{"formula": "amorphous In-Ga-Zn-O (In:Ga:Zn = 2:1:3)", "case": "Ga atom (bonded to 5 O; to 4 O without the defect; 2.87 Å from the defect) at interstitial H (charge +1; as a hydroxyl; nearest metals Zn at 2.6 Å, Ga at 2.8 Å, In at 2.8 Å, In at 2.8 Å and Ga at 2.9 Å)", "xc": "LAK on r²SCAN geometries", "remark": "such values missed their lab check; a learned potential made the glass; includes a lasting rearrangement of the glass", "quadrupole coupling C_Q of ⁷¹Ga [MHz]": 21.4}
{"formula": "Ga₂O₃ with an amorphous structure", "case": "Ga atom (bonded to 4 O; 3.42 Å from the defect) at an O vacancy (charge +2; the missing O was bonded to 4 Ga; nearest metals Ga at 2.1 Å, Ga at 2.1 Å, Ga at 2.3 Å, Ga at 2.4 Å and Ga at 3.1 Å)", "xc": "r²SCAN", "remark": "such values missed their lab check; a learned potential made the glass", "quadrupole coupling C_Q of ⁷¹Ga [MHz]": 12.1, "field-gradient asymmetry η": 0.72}
{"formula": "amorphous In-Ga-Zn oxide (In:Ga:Zn = 1:4:1)", "case": "Ga atom (bonded to 5 O; 3.30 Å from the defect) at an O vacancy (charge +2; the missing O was bonded to 1 In and 2 Ga; nearest metals Ga at 2.6 Å, In at 2.6 Å, Ga at 2.8 Å, Ga at 3.0 Å and Ga at 3.2 Å)", "xc": "r²SCAN", "remark": "such values missed their lab check; a learned potential made the glass", "quadrupole coupling C_Q of ⁷¹Ga [MHz]": 3.5, "field-gradient asymmetry η": 0.40}
{"formula": "amorphous Ga-Zn mixed oxide with a molar Ga-to-Zn ratio of 2:1", "case": "Ga atom (bonded to 4 O at 1.81 to 1.88 Å), pristine, quenched model 7", "xc": "HSE06 on r²SCAN geometries", "remark": "such values missed their lab check; a learned potential made the glass", "quadrupole coupling C_Q of ⁷¹Ga [MHz]": 8.3}